DFT results

formula	space group	case	theory	cell volume per atom [A^3/atom]
Ti2Nb5	C2/m	-1% biaxial strain in the (001) plane	MACE-MPA-0 (machine-learned potential)	18